Simulation summary

Calculations on LuTeH (P-6m2, no. 187) with SevenNet-l3i5 (machine-learned potential) yield a cell volume per atom of 18.1 Å³ per atom. Calculations on TiNbSi4 (C2/m) with PBEsol yield a cell volume per atom of 14.3 Å³ per atom.